DFT results

* aluminum phosphide (AlP) in F-43m, cubic, (111) cleavage, cut between atomic planes 2.37 Å apart, with Al outermost on one side and P on the other: DFT-r2SCAN rigid decohesion energy at an opening of 1.05 Å 1.892 J/m2, rigid decohesion energy at an opening of 1.4 Å 2.507 J/m2, rigid decohesion energy at an opening of 1.9 Å 3.077 J/m2, rigid decohesion energy at an opening of 2.6 Å 3.458 J/m2, rigid decohesion energy at an opening of 3.6 Å 3.644 J/m2
* cobalt (Co) in P63/mmc, hexagonal, cleavage along a (0001) plane doped with Ca at Co sites, 4.78 Ca per nm² or 1 per 4 primitive cells of the plane, neutral cell, cut between atomic planes 1.98 Å apart: DFT-PBEsol rigid decohesion energy at an opening of 2.2 Å 3.897 J/m2, unrelaxed cleavage energy at full separation 4.277 J/m2
* dimolybdenum carbide (Mo2C) in Pbcn, orthorhombic, (100) cleavage, ζ-Fe2N-type structure, axes a < c < b, a cut that shares one atomic plane's atoms between the two sides, with C outermost on both sides: DFT-r2SCAN (remark: this cut was chosen for its relaxed work, and a flat one may break fewer bonds) rigid decohesion energy at an opening of 0.15 Å 0.197 J/m2, rigid decohesion energy at an opening of 0.3 Å 0.688 J/m2, rigid decohesion energy at an opening of 0.45 Å 1.346 J/m2, rigid decohesion energy at an opening of 0.6 Å 2.075 J/m2, rigid decohesion energy at an opening of 0.8 Å 3.050 J/m2, rigid decohesion energy at an opening of 1.05 Å 4.150 J/m2
* Cu in Fm-3m, cleavage through a sheet of Mn on Cu sites in the (111) plane, 18.09 Mn per nm² or 1 per primitive cell of the plane, neutral cell, cut between atomic planes 2.06 Å apart: DFT-r2SCAN rigid decohesion energy at an opening of 2.2 Å 3.105 J/m2, unrelaxed cleavage energy at full separation 3.419 J/m2